Simulation summary

CuPbF6 [P-1, #2], Au-for-Cu substitution, 1 of 4 replaced | GGA-PBEsol | maximum site-projected spin moment 0.668 μB
NaAgN2O4 [Fdd2] | WC | theoretical largest Eg near the Fermi energy 1.974 eV | theoretical energy of the lowest unoccupied state relative to the highest occupied state 1.974 eV